According to DFT-LDA, MnAl₂ intermetallic (P6/mmm, No. 191) (remark: not the ground state) has a D(E) averaged from about 0.4 eV below to about 0.4 eV above E_F of 0.757 states/eV per atom, a spin polarisation near the Fermi level of -38.57 % and a maximum local spin moment of 2.915 μB.
According to GGA-PBEsol, RhPt intermetallic (R3̄m, No. 166) (remark: without LO-TO splitting) has a maximum zone-center phonon frequency (no LO-TO splitting) of 244 cm⁻¹.
According to r²SCAN, Co₄PtAl₅ intermetallic (P4/mmm, No. 123) has an a-axis lattice constant of 2.805 Å, a lattice parameter c of 15.12 Å, a ρ_calc of 7.899 g/cm3 and a mean nearest-neighbour (NN) spacing of 2.472 Å.
At the HSE level, Ga₂AlPAs₂ (Imm2, No. 44) shows a calculated minimum direct band gap of 2.042 eV.